{"compound": "α-Ta2C", "space_group": "P-3m1", "system": "-1.5% biaxial strain in the (0001) plane", "method": "GGA-PBEsol", "energy relative to the unstrained structure [meV atom⁻¹]": 11.56, "avg. in-plane stress (+ = tension) [GPa]": -9.074}
{"compound": "indium aluminum antimonide InAlSb2", "space_group": "P3m1, No. 156", "system": "+2.4% biaxial strain in the (0001) plane, other dimensions held", "method": "SevenNet-0 (machine-learned potential)", "energy relative to the unstrained structure [meV atom⁻¹]": 11.16, "avg. in-plane stress (+ = tension) [GPa]": 2.138}
{"compound": "LaKSiS4", "space_group": "P21/m, No. 11", "system": "+2.4% biaxial strain in the (001) plane", "method": "PET-OMat-S (machine-learned potential)", "energy relative to the unstrained structure [meV atom⁻¹]": 5.150, "avg. in-plane stress (+ = tension) [GPa]": 1.236}
{"compound": "calcium cadmium zinc antimonide CaCdZnSb2", "space_group": "P3m1, No. 156", "system": "-2% biaxial strain in the (0001) plane", "method": "GGA-PBEsol", "energy relative to the unstrained structure [meV atom⁻¹]": 7.300, "avg. in-plane stress (+ = tension) [GPa]": -2.148}
{"compound": "lithium platinum carbide Li2PtC2", "space_group": "P-3m1, No. 164", "system": "-0.5% uniaxial strain along [11-20]", "method": "r²SCAN", "energy relative to the unstrained structure [meV atom⁻¹]": 0.110, "longitudinal stress in uniaxial tension (+) or compression (−) [GPa]": -0.063}
{"compound": "tetragonal GeO2", "system": "+1% uniaxial strain along [001]", "method": "PET-OMat-S+D3(BJ) (machine-learned potential)", "energy relative to the unstrained structure [meV atom⁻¹]": 1.184, "longitudinal stress in uniaxial tension (+) or compression (−) [GPa]": 3.873}
{"compound": "Li2La2Ti3O10", "space_group": "I4/mmm", "system": "+2% biaxial strain in the (110) plane, other dimensions held", "method": "GGA-PBEsol", "energy relative to the unstrained structure [meV atom⁻¹]": 7.626, "avg. in-plane stress (+ = tension) [GPa]": 5.626}
{"compound": "cadmium zinc sulfide CdZnS2", "space_group": "P-4m2, No. 115", "system": "-4.5% biaxial strain in the (001) plane, other dimensions held", "method": "Stillinger-Weber (force field)", "energy relative to the unstrained structure [meV atom⁻¹]": 51.11, "avg. in-plane stress (+ = tension) [GPa]": -8.751}
{"compound": "α-LiFeO2-type InLiO2", "system": "+2.4% biaxial strain in the (001) plane", "method": "PET-OMAD-S (machine-learned potential)", "energy relative to the unstrained structure [meV atom⁻¹]": 8.221, "avg. in-plane stress (+ = tension) [GPa]": 4.696}
{"compound": "Ge2BiSb3Te8", "space_group": "Pm, No. 6", "system": "-0.75% biaxial strain in the (001) plane", "method": "rev-vdW-DF2", "energy relative to the unstrained structure [meV atom⁻¹]": 0.779, "avg. in-plane stress (+ = tension) [GPa]": -0.529}
{"compound": "MgSiO3", "space_group": "C2/m", "system": "+0.75% uniaxial strain along [010]", "method": "rigid-ion Morse (force field)", "energy relative to the unstrained structure [meV atom⁻¹]": 0.516, "longitudinal stress in uniaxial tension (+) or compression (−) [GPa]": 2.162}
{"compound": "SnGe2Si3N8", "space_group": "Pm, No. 6", "system": "-2% uniaxial strain along [100]", "method": "SevenNet-0 (machine-learned potential)", "energy relative to the unstrained structure [meV atom⁻¹]": 2.427, "longitudinal stress in uniaxial tension (+) or compression (−) [GPa]": -3.091}
{"compound": "Ge3SiC", "space_group": "R3m", "system": "-3% uniaxial strain along [0001], other dimensions held", "method": "GFN1-xTB (tight binding)", "energy relative to the unstrained structure [meV atom⁻¹]": 10.28, "longitudinal stress in uniaxial tension (+) or compression (−) [GPa]": -5.817}
{"compound": "B-phase VO2", "system": "+0.8% biaxial strain in the (001) plane", "method": "PET-OMat-S (machine-learned potential)", "energy relative to the unstrained structure [meV atom⁻¹]": 1.368, "avg. in-plane stress (+ = tension) [GPa]": 2.150}
{"compound": "silver gold fluoride AgAuF4", "space_group": "I4/mcm, No. 140", "system": "+2% biaxial strain in the (001) plane", "method": "r²SCAN", "energy relative to the unstrained structure [meV atom⁻¹]": 1.350, "avg. in-plane stress (+ = tension) [GPa]": 1.028}
{"compound": "indium gallium aluminum oxide InGa2AlO6", "space_group": "R3, No. 146", "system": "-0.5% uniaxial strain along [1-100]", "method": "SevenNet-0 (machine-learned potential)", "energy relative to the unstrained structure [meV atom⁻¹]": 0.180, "longitudinal stress in uniaxial tension (+) or compression (−) [GPa]": -1.108}
{"compound": "SnPb2S3", "space_group": "Immm", "system": "+4.5% biaxial strain in the (001) plane, other dimensions held", "method": "WC", "energy relative to the unstrained structure [meV atom⁻¹]": 38.91, "avg. in-plane stress (+ = tension) [GPa]": 5.118}
{"compound": "niobium sulfide NbS2", "system": "sheet, +3% biaxial strain in its plane", "method": "MACE-MPA-0 (machine-learned potential)", "energy relative to the unstrained structure [meV atom⁻¹]": 16.54, "average in-plane stress (tensile positive) [N/m]": 2.683}
{"compound": "Ni3PdSiGe3", "space_group": "Pm, No. 6", "system": "+3.6% uniaxial strain along [100], other dimensions held", "method": "LDA", "remark": "doubtful", "energy relative to the unstrained structure [meV atom⁻¹]": 12.98}
{"compound": "trigonal K2GeF6", "system": "+1% uniaxial strain along [0001]", "method": "GGA-PBEsol", "energy relative to the unstrained structure [meV atom⁻¹]": -0.056, "longitudinal stress in uniaxial tension (+) or compression (−) [GPa]": 0.389}
{"compound": "tin bismuth telluride SnBi4Te7", "space_group": "P-3m1, No. 164", "system": "-1.5% biaxial strain in the (0001) plane", "method": "GFN1-xTB (tight binding)", "energy relative to the unstrained structure [meV atom⁻¹]": 2.155, "avg. in-plane stress (+ = tension) [GPa]": -0.782}
{"compound": "α-PbO2-type SnO2", "space_group": "Pbcn", "system": "-2.25% uniaxial strain along [100]", "method": "vdW-DF-cx", "energy relative to the unstrained structure [meV atom⁻¹]": 2.483, "longitudinal stress in uniaxial tension (+) or compression (−) [GPa]": -2.795}
{"compound": "GeTa2C2Sn", "space_group": "P3m1", "system": "+1% biaxial strain in the (0001) plane", "method": "MACE-MPA-0 (machine-learned potential)", "energy relative to the unstrained structure [meV atom⁻¹]": 1.793, "avg. in-plane stress (+ = tension) [GPa]": 1.697}
{"compound": "Al2O3", "space_group": "Pna21", "system": "+4.5% shear strain between [001] and [010]", "method": "PET-MAD-S 1.6 (machine-learned potential)", "energy relative to the unstrained structure [meV atom⁻¹]": 6.419, "σ_shear [GPa]": 4.998}
{"compound": "intermetallic CuAl5", "space_group": "P-3m1, No. 164", "system": "-3% uniaxial strain along [0001]", "method": "MACE-MPA-0 (machine-learned potential)", "energy relative to the unstrained structure [meV atom⁻¹]": 3.157, "longitudinal stress in uniaxial tension (+) or compression (−) [GPa]": -2.215}
{"compound": "Mn3AuZn2", "space_group": "Cmmm", "system": "+1.6% uniaxial strain along [001], other dimensions held", "method": "MACE-MPA-0 (machine-learned potential)", "energy relative to the unstrained structure [meV atom⁻¹]": 1.599, "longitudinal stress in uniaxial tension (+) or compression (−) [GPa]": 2.138}
{"compound": "Ag2CuSn", "space_group": "Pmm2", "system": "+1% biaxial strain in the (001) plane", "method": "GGA-PBE", "energy relative to the unstrained structure [meV atom⁻¹]": 1.086, "avg. in-plane stress (+ = tension) [GPa]": 1.041}
{"compound": "Si4Ge3C", "space_group": "P-43m, No. 215", "system": "+3% uniaxial strain along [111], other dimensions held", "method": "SevenNet-0 (machine-learned potential)", "energy relative to the unstrained structure [meV atom⁻¹]": 6.901, "longitudinal stress in uniaxial tension (+) or compression (−) [GPa]": 3.950}
{"compound": "kesterite SnZnCu2Se4", "system": "-1% uniaxial strain along [110]", "method": "GGA-PBEsol", "energy relative to the unstrained structure [meV atom⁻¹]": 0.531, "longitudinal stress in uniaxial tension (+) or compression (−) [GPa]": -0.711}
{"compound": "gallium aluminum phosphide Ga5AlP6", "space_group": "Pm, No. 6", "system": "+3% biaxial strain in the (001) plane, other dimensions held", "method": "GFN1-xTB (tight binding)", "energy relative to the unstrained structure [meV atom⁻¹]": 19.66, "avg. in-plane stress (+ = tension) [GPa]": 4.377}
{"compound": "InGa3Se3S", "space_group": "P3m1", "system": "+2% biaxial strain in the (0001) plane", "method": "rev-vdW-DF2", "energy relative to the unstrained structure [meV atom⁻¹]": 5.618, "avg. in-plane stress (+ = tension) [GPa]": 1.799}
{"compound": "GeSi3", "space_group": "P2/m, No. 10", "system": "-1.6% biaxial strain in the (100) plane", "method": "r²SCAN", "energy relative to the unstrained structure [meV atom⁻¹]": 7.624, "avg. in-plane stress (+ = tension) [GPa]": -3.753}